Within ωB97M-V//ωB97X-D3(BJ), O⁺ fragment ion production via e⁻ + WO$_2$(NH$_2$) → WO(NH$_2$) + O⁺ + 2e⁻ in the gas phase (remark: not checked against measurements) is found to have a thermochemical threshold at 0 K of 21.18 eV. a Si dangling bond bonded to two Si atoms and one O atom near the SiO$_2$/strained Si$_{0.75}$Ge$_{0.25}$(001) interface, Si$_{0.75}$Ge$_{0.25}$ at the in-plane lattice constant of Si (0.7 Å into the Si0.75Ge0.25 from interface 2, total charge 0, reaction: Si-H → bare Si + H in a nearby bond) was studied in HISS + transition-state theory with a kT/h prefactor (remark: one path at one site in one model; the same calculation in HSE06 missed its lab check), where its log₁₀ of the forward reaction rate (s⁻¹) including zero-point energy at 125 °C equals -27.2, its log₁₀ of the forward reaction rate (s⁻¹) including zero-point energy at 400 °C equals -10.6, its log10(k$_{reverse}$ [s⁻¹]) at 125 °C, incl. ZPE equals 2.9 and its log10(k$_{reverse}$ [s⁻¹]) at 400 °C, incl. ZPE equals 7.2. Os migration by the vacancy mechanism in Os [P63/mmc] (self-diffusion) was studied in r2SCAN meta-GGA (remark: not checked against measurements), where its E$_m$ in the (001) plane equals 3.22 eV and its upper bound on the migration barrier for three-dimensional diffusion equals 3.37 eV. Within DD-r2SCAN, a germanium-on-nitrogen substitution in β-Si$_3$N$_4$ (on the N site with 3 Si neighbours at a mean 1.73 Å, net spin 0 μB at charge +1 and 1 μB at charge 0) (remark: one charge is never the lowest (negative U); such values missed their lab check) is found to have a relaxation energy in charge state +1, from the equilibrium geometry of charge state 0 of 1.05 eV, a Huang–Rhys factor on the q = +1 potential energy surface, starting from the q = 0 structure of 28, a ħΩ (charge +1, +1/0 configuration coordinate) of 33 meV, a relaxation energy in charge state 0, from the equilibrium geometry of charge state +1 of 1.51 eV, a Huang–Rhys factor on the q = 0 potential energy surface, starting from the q = +1 structure of 53 and a ħΩ (charge 0, +1/0 configuration coordinate) of 25 meV. Within PBE0-D3(BJ), the gas-phase reaction BMe2(NMe2) → BMe(NMe2) + Me (remark: not checked against measurements) is found to have a bond dissociation enthalpy, ΔH_298 of 413.0 kJ mol⁻¹ and a reaction entropy ΔS$_r$ (298 K, 1 bar) of 166 J/(mol K). gaseous Te(tBu)Cl was studied in PBE0-D3(BJ), where its molecular dipole moment equals 2.86 D, its HOMO eigenvalue equals -6.07 eV, its theoretical ε$_{LUMO}$ − ε$_{HOMO}$ equals 4.02 eV, its vibrational zero-point energy equals 321.2 kJ mol⁻¹, its standard molar entropy at 298 K equals 388 J/(mol K) and its harmonic vibrational frequency of the most intense IR band equals 3030 cm^-1. An O atom (bonded to 2 In and 1 Ga; 2.68 Å from the defect) at interstitial H (charge -1; as a hydroxyl; nearest metals Ga at 2.5 Å, Ga at 2.6 Å, In at 2.8 Å, Ga at 3.1 Å and Ga at 3.1 Å) in amorphous In-Ga-Zn oxide (In:Ga:Zn = 2:1:1) was studied in HSE06 on r2SCAN geometries (remark: such values missed their lab check; a learned potential made the glass; it may ionize in a larger cell; metals trap two of the electrons, and in HSE06 such forms are almost never as stable as charge +1; includes a lasting rearrangement of the glass), where its electric quadrupole coupling constant C_Q of the O-17 nucleus equals 5.34 MHz. an isolated pair of neutral Ge and In atoms (lowest electronic state found, spin-unrestricted) was studied in scalar-relativistic LDA (remark: unlike r2SCAN's), where its number of excess majority-spin electrons at a distance of 0.35 Å equals 3 and its number of excess majority-spin electrons at a distance of 2 Å equals 1. The recoil ejection of Ga(OH) from the surface of rearranged form of amorphous InGaZnO4 with OH (kick along the outward normal to the group Ga(OH) as a whole, which has 3 Ga-O bonds to the surface and whose Ga lies 2.48 Å below the highest atom, 1.16 nm² cell at 0 K, one trajectory after a recoil of 16.61 eV) was studied in r2SCAN molecular dynamics (remark: may be off, as the trajectory didn't conserve energy well; a learned potential made the glass), where its ΔE$_{pot}$ at 82.23 fs equals 8.76 eV, its ΔE$_{pot}$ at 100.23 fs equals 9.65 eV, its ΔE$_{pot}$ at 121.23 fs equals 9.34 eV, its ΔE$_{pot}$ at 143.43 fs equals 10.07 eV, its ΔE$_{pot}$ at 172.35 fs equals 10.20 eV and its ΔE$_{pot}$ at 205.35 fs equals 11.38 eV. the reaction Si2Cl6* → SiCl2SiCl3* + Cl* on Si-terminated tetragonal MoSi2(112) precovered with 9.7 O per nm² (1.24 nm² cell) was studied in r2SCAN+rVV10//rev-vdW-DF2 (remark: not checked against measurements; the surface itself rearranges; the layer rearranges into a lower form than its reference; the layer has a lower arrangement that the search missed; the search may have missed a lower arrangement of the layer; may include a further rebuilding of the surface), where its ΔE$_{rxn}$ (species adsorbed separately) equals -1.19 eV. a Ti vacancy in a stack of orthorhombic Hf0.5Zr0.5O2 between TiN(111) electrodes with 5.6 more O per nm² (2.3 Å inside the electrode from interface 1, at a site bonded to 6 N, 6.3×10¹³ per cm²) was studied in DFT (PBEsol) (remark: one site in one model; not checked against measurements), where its formation energy at the electrode's Fermi level (against hcp Ti) equals 3.71 eV. Within rev-vdW-DF2, the band of the O-H stretch of hydrogen-bonded OH bonded to two Hf (the higher in wavenumber of 2 such; one mode per cell) at the reacting site after the step O-H* + MoO2Cl2 → O-MoO2Cl* + HCl on hydroxylated monoclinic HfO2(-111), with 2.3 terminal OH and 2.3 bridging OH per nm² (1.3 nm² cell) (remark: the product may have lower forms) is found to have an average length of the stretching bonds of 0.981 Å. Within rev-vdW-DF2, Al(CH$_3$CH(CH$_2$)CH$_3$)3Br adsorbed on the Al/Sc-terminated Al$_3$Sc(111) surface is found to have a nearest surface Al distance from adsorbate Br of 2.78 Å, a nearest surface Sc distance from adsorbate Br of 2.85 Å, a nearest surface Sc distance from adsorbate C of 2.61 Å, a nearest surface Sc distance from adsorbate H of 2.21 Å, an Al–Br bond length in the adsorbate of 2.69 Å and a largest Al-C bond length inside the adsorbate of 2.04 Å. An O atom (bonded to 4 In; 3.26 Å from the defect) at interstitial H (charge +1; as a hydroxyl; nearest metals In at 2.6 Å, In at 2.6 Å, Ga at 2.8 Å, In at 2.8 Å and In at 3.2 Å) in amorphous In-Ga oxide (In:Ga = 3:1) was studied in r2SCAN meta-GGA (remark: not checked against measurements; a learned potential made the glass; includes a lasting rearrangement of the glass; without the cell's charged background, about 0.2 eV higher per unit of positive charge; with the core hole its sign may differ), where its ΔE$_B$(O 1s, initial state) with respect to the pristine-film O average equals 0.00 eV and its initial-state chemical shift of the O 1s XPS binding energy from the same atom's defect-free value equals 0.01 eV. Within DFT-LDA, perovskite CaZrO3 ((001) film at +2% biaxial strain, space group P21/m, pseudocubic axes a ≤ b, single domain at 0 K and fixed strain) (remark: not checked against measurements) is found to have a relative permittivity normal to the film between −1 and +1 MV/cm of 25.7, an electric-field-induced polarisation normal to the film plane at 1 MV/cm of 2.19 μC cm⁻² and an electrostatic energy density stored at 1 MV/cm along the film normal of 1.08 J/cm³. Within LAK on r2SCAN geometries, an In atom (bonded to 5 O and 1 H; to 6 O without the defect; 2.03 Å from the defect) at an O vacancy holding one H (charge +1; as H on metal; the missing O was bonded to 4 In; nearest metals In at 2.0 Å, In at 2.2 Å, In at 2.8 Å, In at 3.0 Å and In at 3.6 Å) in amorphous ternary oxide containing indium and zinc in a mole ratio of 5 to 1 (remark: such values missed their lab check, which had only other elements; a learned potential made the glass) is found to have a ¹¹⁵In NMR quadrupolar coupling parameter C_Q of 59 MHz. Se adsorbed on free-standing single-layer 2H-MoS$_2$ was studied in HSE06 hybrid DFT, where its most stable charge state for E$_F$ at midgap equals 0.00 e and its sole stable charge state equals 0.00 e. (2,4-dimethylpentadienyl)(ethylcyclopentadienyl)ruthenium adsorbed on amorphous SiO2 with 4.1 OH per nm² (coverage 0.69 per nm², intact) was studied in ωB97M-V//r2SCAN+rVV10 (remark: the same calculation in r2SCAN+rVV10 missed its lab check; one small patch, and a learned potential made the glass; the surface is metastable, as it has a lower form), where its energy of adsorption, negative when adsorption is favorable equals -1.31 eV. Within r2SCAN-D4//ωB97X-D3(BJ), the gas-phase ion-pair formation e⁻ + CClBr2I → CClBr2⁺ + I⁻ + e⁻ (remark: not checked against measurements) is found to have a thermochemical threshold at 0 K of 6.29 eV. the reaction N2* → 2 N* on Si-terminated tetragonal WSi2(112) was studied in harmonic transition-state theory on RPBE//rev-vdW-DF2 (remark: the surface itself rearranges), where its log10 k$_{fwd}$ (s⁻¹) at 200 °C equals -7.6, its log10 k$_{fwd}$ (s⁻¹) at 300 °C equals -4.7, its log10 k$_{fwd}$ (s⁻¹) at 400 °C equals -2.6, its 300 °C reverse rate constant per site at unit coverages, log10(k/s⁻¹) equals -10.8 and its common logarithm of the reaction probability per molecule striking the surface from the gas at 300 °C equals -18.5. Within r2SCAN ΔSCF on r2SCAN+rVV10 geometries, an Al atom (in CH3Al; bonded to C, and to 3 O of the surface) of reacted AlMe3 (split into CH3Al (on O) and 2 × CH3 (on Al)) on clean α-Al$_2$O$_3$(0001) slab (coverage 0.73 per nm²) (remark: its lab check passed, but had no case like this; other products may be lower) is found to have an Al 2p3/2 relative binding energy (substrate line set to zero) of 0.17 eV, an Al 2p3/2 initial-state shift vs. the substrate line of -0.06 eV and a final-state contribution to the Al 2p3/2 core-level shift relative to the substrate peak of 0.23 eV. Within r2SCAN meta-GGA, Ir-site V at the (111) ISF in Ir [Fm$\bar{3}$m] is found to have a Q$_{Bader}$(V), site nearest the fault plane of 1.39 e, a d$_{NN}$(V), site closest to fault plane of 2.672 Å, a net atomic charge of V from Bader analysis, far from the fault of 1.39 e, a d$_{NN}$(V) far from the fault of 2.684 Å and a V$_{rel}$ (far from the fault) of -1.5 Å3. Within r2SCAN + Boltzmann transport with a constant mean free path, Bi$_6$AgS$_9$ [C2/m] (r2SCAN structure, axes b < a < c) (remark: not checked against measurements; without dispersion, so weakly bound layers or chains may lie too far apart) is found to have a Δρ$_⊥$/ρ$_0$ (orbital, averaged over three axes, Bλ = 100 T·nm) of 3.7 %, a Δρ$_⊥$/ρ$_0$ (orbital, averaged over three axes, Bλ = 1000 T·nm) of 110 %, an orbital contribution to the longitudinal magnetoresistance at Bλ = 100 T nm, averaged over x, y and z of 3.6 % and an orbital contribution to the longitudinal magnetoresistance at Bλ = 1000 T nm, averaged over x, y and z of 41 %. CH$_2$CH* dissociation to CH$_2$* + CH* on Mo$_3$Si(110)-Si was studied in rev-vdW-DF2 (remark: not checked against measurements), where its ΔE$_{rxn}$ (species adsorbed separately) equals 0.39 eV.